Calculated properties

1. Ir [Fm$\bar{3}$m], Ag on Ir's site at the intrinsic stacking fault on (111): r²SCAN Bader charge of Ag at the site nearest the fault plane 0.20 e, shortest interatomic distance from Ag at the site adjacent to the fault plane (closest site) 2.757 Å, net atomic charge of Ag from Bader analysis, far from the fault 0.20 e, shortest bond length of Ag in the bulk-like region away from the fault 2.755 Å, relaxation volume at a bulk-like site far from the fault plane 2.3 Å3
2. first intermediate in the aqueous cleavage of the Si-Si bond of Si(GeH3)(SiH3)(OH)-SiH3 (a cluster model of SiGe) by OH⁻, 3 further explicit waters, etchant at 1 mol/L, associative path; at this point: adduct: ωB97M-V/SMD//B3LYP-D4 Wiberg bond order between the central Si and the leaving Si 0.92, intrinsic atomic orbital (IAO) charge on the Si center 0.86 e, intrinsic atomic orbital (IAO) charge of the departing silicon 0.29 e
3. the aqueous cleavage of the Zn-O bond of Zn(OH)(H2O)2-OIn(OH)2(H2O) (a cluster model of an oxide of In, Ga, Zn or Sn, such as IGZO or ITO) by HF, 3 further explicit waters, etchant at 1 mol/L, a path on which the metal first binds the new group: PBE0-D3(BJ)/SMD//B3LYP-D4 (remark: this method missed its lab check; the change with temperature is unreliable; the metal has fewer neighbors than in many solids, so may react far more easily than its film; the metal may hold too few waters; ωB97M-V's barriers on metals are below measured ones; forms with a further bridge, which can be much lower, were left out) base-10 logarithm of the per-bond Eyring rate in s⁻¹ at 80 °C and an etchant concentration of 1 mol L⁻¹ 8.2
4. gas-phase reaction Si(CH3)3(NHSi(CH3)3) + cyclo[NHSiH2NHSiH2] → Si(CH3)3(cyclo[NSiH2NHSiH2]) + Si(CH3)3(NH2), second reactant: a molecular model of a silazane ring of two Si; surface modeled: silicon nitride: ωB97X-D3(BJ) distance between the Si and N atoms of the reacting bond in the first reactant 1.73 Å, BO_Mayer(Si–N) of the reacting bond in reactant 1 1.08, first-reactant Hirshfeld net charge on the reacting Si 0.42 e
5. the reaction Co(Cp)* → Co* + (Cp)* on Si-terminated CoSi2(111): r²SCAN+rVV10//rev-vdW-DF2 (remark: the same calculation in rev-vdW-DF2 missed its lab check) E$_{TS}$ − E$_{IS}$, with the adsorbed reactant as initial state 1.45 eV
6. RuAl [Pm$\bar{3}$m], free-standing 0.75 nm thick (100) film, thickness 5 atomic layers, two Al-terminated surfaces, plus an ordered top-side Cl adlayer, areal density 5.6 at./nm²: r²SCAN density of states at the Fermi energy per conductor atom 0.370 states/(eV atom)
7. solid Zr(C14H24N)(C7H7) (C14H24N has SMILES Cc1c(C(C)(C)C)[n-]c(C(C)(C)C)c1C, C7H7 has SMILES C1=CC=C[CH-]C=C1), molecular solid, space group P212121, 4 formula units in the primitive cell: rev-vdW-DF2 density 1.376 g/cm3, shortest lattice parameter 9.533 Å, second-longest unit-cell edge 13.813 Å, longest unit-cell edge 14.251 Å
8. NiAl [Pm$\bar{3}$m], Si on Al's site at the antiphase boundary on (110), displacement vector 1/2[1$\bar{1}$1], after lateral displacement from the ideal structure: PBEsol on r²SCAN geometries (remark: not checked against measurements) segregation energy at the site closest to the fault plane (negative = bound) -0.185 eV
9. hydrogenated amorphous SiCN with 21 atomic percent hydrogen (simulated as Si$_{46}$N$_{32}$C$_{26}$H$_{28}$), one Ne atom, most favorable site in one cell, center to nearest glass atom 2.35 Å before insertion, shortest contact after insertion 2.38 Å for Ne–H: r²SCAN+rVV10 (remark: not checked against measurements; the glass is a bond-switching model) incorporation energy E$_{inc}$ (free-gas reference, negative means bound) -0.12 eV, ΔZPE of dissolution 0.01 eV
10. bare TiN(100), reaction MoO2Cl2 → MoO2Cl* + Cl* at a full inhibitor layer of benzenethiol (bound by PhSH → C6H5S* + ½ H2; 2.8 per nm²), 1.78 nm² cell: rev-vdW-DF2//r²SCAN+rVV10 (remark: not checked against measurements; from a constrained structure, not a true saddle; the inhibitors move aside, over an unknown barrier) apparent barrier (transition state vs. separated reactants) -2.06 eV, ΔE$_{TS}$ = E$_{TS}$(with inhibitor) − E$_{TS}$(without inhibitor), best site on each surface 1.19 eV
11. Ti [P63/mmc], close-packed steps (A and B in turn) on the (0001) surface, unreconstructed, one layer high, from the vicinal (01-14) surface with terraces 5.0 Å wide, mean of two alternating steps: LDA on rescaled PBEsol geometries (remark: the same calculation in r2SCAN+rVV10 missed its lab check) formation energy per step-edge period 286 meV, step energy per unit length 99.9 meV/Å
12. tungstenite (WS$_{2}$) [P6$_{3}$/mmc], $\mathrm{H_{S}}$ defect: r²SCAN+rVV10 Q$_{Bader}$(H), q = +1 -0.44 e, Q$_{Bader}$(H), q = 0 -0.43 e